DFT results

A Zn_Al center in AlN (charge 0, spin 1/2, about C3v symmetry, nucleus: Al with 4 N at 1.89 to 1.90 Å, 4.91 Å from the atom with the most spin, mean of 3 alike) was studied in HSE06 (remark: the isotropic part lacks core polarization), where its isotropic hyperfine parameter a for ²⁷Al equals 0.83 MHz and its b(²⁷Al) = (A∥ − A_iso)/2 equals 1.02 MHz.